DFT results

Within r2SCAN+rVV10, the reaction C4H12NOSi* + H* → C4H13NOSi at a full inhibitor layer of bis(dimethylamino)dimethylsilane (bound by SiMe2(NMe2)2 + H* → SiC4H12N* + C2H7N; 0.7 per nm²) on methyl-terminated amorphous SiO2 with residual OH (2.8 Si-CH3 and 1.4 OH per nm²), a model of SiOCH (A = 1.45 nm² per cell) (remark: this method missed its lab check on layers' densities and losses; from a constrained structure, not a true saddle; one patch of a glass that a learned potential made; the products lie above the transition state; the saddle may be that of another motion; the slab may have a lower form) is found to have an activation energy E_a of 5.81 eV.
The etch step (*Si)2(*SiH)SiH + HBr(g) → (*Si)2(*SiH)SiBr + H2(g) (HBr replacing H) on Si(100)-(2×1), with one H on each dimer atom (1.18 nm² cell) was studied in r2SCAN+rVV10 (remark: this method missed its lab check on barriers), where its barrier height measured from the adsorbed state equals 1.11 eV, its transition-state energy relative to the separated reactants equals 0.94 eV, its backward barrier from the adsorbed product state equals 1.89 eV and its overall activation energy with desorption included, taken as the largest climb from any state to a later one equals 1.11 eV.